Simulation summary

Sn4C3O (#65)
functional: AM05
remark: doubtful: it includes the strain energy of another functional's geometry
formation energy: 0.66 eV/atom

CsBaTeF (#129)
functional: PET-MAD-S 1.6+D3(BJ) (machine-learned potential)
formation energy: -2.44 eV/atom

Ti2Rh2ZnCu (#12)
functional: DFT (PBEsol)
formation energy: -0.51 eV/atom

NbIr2 (#191)
functional: TPSS
formation energy: -0.29 eV/atom

InGa6Sb4As3 (#160)
functional: r2SCAN+rVV10
remark: doubtful: it includes the strain energy of another functional's geometry
formation energy: -0.23 eV/atom

KLiAgAs (#160)
functional: HSE06 hybrid DFT
remark: doubtful: it includes the strain energy of another functional's geometry
formation energy: -0.46 eV/atom

Zr8Cr (#139)
functional: BEEF-vdW
remark: doubtful: it includes the strain energy of another functional's geometry
formation energy: 0.13 eV/atom

TiTlBr6 (R-3)
functional: DFT (PBEsol)
formation energy: -1.05 eV/atom